First-principles data

crystal & space group & system & method & result \\
\hline
MgCuZn & Imma, no. 74 & - & DFT (r2SCAN) & ρ$_{calc}$ 5.71 g/cc; decomposition energy (negative if stable) -19 meV atom⁻¹; energy of cohesion 2.57 eV atom⁻¹; density of states at the Fermi level 0.23 per eV per atom \\
CaHfN2 & R-3m & - & derived from AMSET without the carriers' screening of phonons (r2SCAN's bands fitted to HSE06's, with spin-orbit coupling), and from the phonons' Boltzmann equation (r2SCAN) & maximum n-type thermoelectric figure of merit at 600 K (κ$_L$ scaled from 300 K) 0.096 \\
NaCu2Te2 & P-3m1 & - & DFT-LDA & ΔH$_f$ -0.30 eV atom⁻¹ \\
Ge3Te4 & R-3m & - & r2SCAN+rVV10 & cutoff MFP giving half of the total lattice thermal conductivity at 300 K by the BTE with the r2SCAN meta-GGA 10.7 nm; τ$_{4ph}$⁻¹/τ$_{tot}$⁻¹ for heat-carrying modes (r2SCAN-BTE, T = 300 K) 9.4 % \\
Ag$_6$Au$_3$In & P2$_1$/m, no. 11 & - & DFT (r2SCAN) & bulk modulus B$_0$ 109 GPa \\
Ti5O & C2/m & spin-orbit: if heavy & DFT (r2SCAN) & logarithmic moment ω$_{log}$ of the Eliashberg spectral function at the r2SCAN level, after any spin-orbit correction 22.7 meV; λ$_L$ (clean limit) 95 nm; clean-limit coherence length (r2SCAN, with any SOC correction) 485 nm; λ⟨ω²⟩ (r2SCAN, with any SOC correction) 285 meV² \\
Sr$_4$SnN$_4$ & P$\bar{1}$, no. 2 & temperature: 300, mass of: Sn, mass: 300.0 & Boltzmann equation in the hybrid HSE06, with Sn's mass set to 300 & relative coherence contribution to the lattice thermal conductivity at 300 K (BTE, HSE06, mass of one element modified) 11.09 %; proportion of heat-carrying phonon scattering due to 4-phonon interactions at 300 K (Peierls-Boltzmann equation, HSE06 hybrid functional, one element assigned a different mass) 7.0 %; κ$_L$-weighted median phonon MFP at 300 K (HSE06 BTE, one element's atomic mass modified) 30.2 nm; κ$_L$ along a at 300 K (HSE06 BTE, one element's mass changed) 3.10 W/m·K; b-axis lattice thermal conductivity κ$_{lat}$ at 300 K with mass substitution on one element (HSE06, phonon BTE) 2.53 W/m·K; κ$_{lat}$,c (300 K, BTE, HSE06, mass substitution on one element) 2.37 W/m·K \\
Zr$_2$Ge & I4/mcm, no. 140 & - & DFT (r2SCAN) & magnetization M 0.00 μ_B/atom \\